When the (100) surface of CrIr2Rh in I4/mmm, no. 139 (5.7 Å thick) is calculated with r2SCAN meta-GGA, the D(E) averaged from about 0.2 eV below to about 0.2 eV above EF is 1.082 states/eV per atom, the spin polarization near the Fermi level is 19.69 % and the maximum site-projected spin moment is 3.303 μ_B.
We ran r2SCAN meta-GGA on a neutral Ge-on-Ti antisite in Ti2CGe in R-3m (28-atom cell) and found that its mean outward relaxation of the nearest neighbours around the defect is 0.012 angstrom and its largest displacement magnitude among host-lattice atoms is 0.175 angstrom.
When Cd5Zn2STe6 in P1 is calculated with HSE06 hybrid DFT, the calculated largest energy gap near the Fermi level is 1.566 eV and the calculated energy separation between the highest filled and lowest empty states is 1.566 eV.
We ran DFT (PBEsol) on a titanium substitutional on lutetium in LuO2 in C2/m, no. 12 (1 of 8 replaced) and found that its total spin magnetic moment of the cell is 1 μ_B and its maximum site-projected spin moment is 0.218 μ_B.
When a neutral aluminum vacancy in SrMgIn2Al in I-4m2, no. 119 (relative to the pure elements, supercell of 25 atoms) is calculated with r2SCAN+SOC (remark: doubtful: it includes the strain energy of another functional's geometry), the formation energy E_f is 1.4 eV.
When a nanosheet of Sc2Se3 in R-3m, no. 166 (1 layer thick) is calculated with HSE06+D3, the cleavage energy is 0.2 J/m2.
We ran SevenNet-l3i5 (machine-learned potential) on a neutral magnesium antisite on the aluminum site in CaMg8Al4 in C2/m, no. 12 (relative to the pure elements, supercell of 26 atoms) and found that its formation energy E_f is 0.2 eV.
When a cadmium substitutional on zinc in BaSr2Zn in C2/m, no. 12 (1 of 8 replaced) is calculated with HSE06 hybrid DFT, the D(E) averaged from about 0.4 eV below to about 0.4 eV above EF is 0.874 states/eV per atom.
When In4AlSb5 in I-4m2 is calculated with HSE06 hybrid DFT, the calculated Eg is 0.6 eV.
We ran r2SCAN meta-GGA on Co substituting for Cu in Ba2CuO4 in I4/mmm (1 in 5) and found that its substitution energy is -2.2 eV.
When a (010) thin film of Rb2AgNbS4 (t ≈ 14 Å, outermost S atoms replaced with O) is calculated with HISS+SOC, the EA is 1.9 eV.
When LiTl2TiCl6 in P-3m1, no. 164 is calculated with PET-OMat-S (machine-learned potential), the ΔEf is -1.6 eV per atom.